r2SCAN+U gives tetragonal Ni1 O6 Rh1 Te1 in P42nm, tetragonal an electron density of states mass of 7.4 m_e, an effective density of conduction states at 300 K of 5e+20 per cm³, a distance to the next conduction band of its spin of 0.00 eV, a distance to the conduction bottom of the other spin of 0.83 eV, a hole mass of 2.8 m_e and a hole density of states mass of 3.1 m_e.
r2SCAN+rVV10 gives Cs2KGdBr6 in Fm-3m an electron density of states mass of 24 m_e, an effective density of conduction states at 300 K of 3e+21 per cm³, a distance to the next conduction band of its spin of 0.05 eV, a distance to the conduction bottom of the other spin of 0.91 eV, a hole mass of 2.3 m_e and a hole density of states mass of 8.0 m_e.
r²SCAN predicts that trigonal B2 Cd1 F1 K1 O6 Zn2 in P-31c, trigonal has an electron density of states mass of 0.47 m_e, an effective density of conduction states at 300 K of 8.1e+18 per cm³, a distance to the next conduction band of 0.44 eV, a hole mass of 3.6 m_e, a hole density of states mass of 11 m_e and an effective density of valence states at 300 K of 9.6e+20 per cm³.
r²SCAN gives orthorhombic F5 Rb1 S1 in Pnma, orthorhombic an electron density of states mass of 1.5 m_e, an effective density of conduction states at 300 K of 4.7e+19 per cm³, a distance to the next conduction band of 0.39 eV, a hole mass of 13 m_e, a hole density of states mass of 11 m_e and an effective density of valence states at 300 K of 9.6e+20 per cm³.
r2SCAN+rVV10 predicts that monoclinic K3 Sc2 Te6 Ti1 in C2/m, monoclinic has an electron density of states mass of 2.8 m_e, an effective density of conduction states at 300 K of 1.2e+20 per cm³, a distance to the next conduction band of its spin of 0.01 eV, a hole mass of 6.3 m_e, a hole density of states mass of 5.5 m_e and an effective density of valence states at 300 K of 3.2e+20 per cm³.
r2SCAN+U gives monoclinic Ca1 O6 W2 in C2/m, monoclinic an electron density of states mass of 3.7 m_e, an effective density of conduction states at 300 K of 1.8e+20 per cm³, a distance to the next conduction band of its spin of 0.39 eV, a distance to the conduction bottom of the other spin of 0.64 eV, a hole mass of 5.1 m_e and a hole density of states mass of 6.8 m_e.
r²SCAN gives monoclinic Cu2 Mg1 O8 V2 in P21/c, monoclinic an electron density of states mass of 14 m_e, an effective density of conduction states at 300 K of 1.3e+21 per cm³, a distance to the next conduction band of its spin of 0.00 eV, a hole mass of 10 m_e, a hole density of states mass of 6.6 m_e and an effective density of valence states at 300 K of 4.2e+20 per cm³.
r2SCAN+rVV10 gives tetragonal Al1 In1 Mg1 Se4 in I-4, tetragonal an electron density of states mass of 0.24 m_e, an effective density of conduction states at 300 K of 3e+18 per cm³, a distance to the next conduction band of 1.08 eV, a hole mass of 2.4 m_e, a hole density of states mass of 6.9 m_e and an effective density of valence states at 300 K of 4.6e+20 per cm³.
r²SCAN gives monoclinic SrMoO3(HAsO4)·H2O in C2/c, monoclinic an electron density of states mass of 1.7 m_e, an effective density of conduction states at 300 K of 5.4e+19 per cm³, a distance to the next conduction band of 0.12 eV, a hole mass of 7.4 m_e, a hole density of states mass of 12 m_e and an effective density of valence states at 300 K of 1e+21 per cm³.
r2SCAN+U gives triclinic F7 O5 V4 in P1, triclinic an electron density of states mass of 3.7 m_e, an effective density of conduction states at 300 K of 1.8e+20 per cm³, a distance to the next conduction band of its spin of 0.42 eV, a hole mass of 37 m_e, a hole density of states mass of 22 m_e and an effective density of valence states at 300 K of 2.5e+21 per cm³.
r²SCAN gives trigonal Mg4 O9 V2 in P-3c1, trigonal an electron density of states mass of 13 m_e, an effective density of conduction states at 300 K of 1.2e+21 per cm³, a distance to the next conduction band of 0.00 eV, a hole mass of 3.0 m_e, a hole density of states mass of 6.0 m_e and an effective density of valence states at 300 K of 3.7e+20 per cm³.
r²SCAN gives monoclinic Ba2 Li1 N4 Tc1 in P21/m, monoclinic an electron density of states mass of 0.95 m_e, an effective density of conduction states at 300 K of 2.3e+19 per cm³, a distance to the next conduction band of 0.98 eV, a hole mass of 4.8 m_e, a hole density of states mass of 8.4 m_e and an effective density of valence states at 300 K of 6.1e+20 per cm³.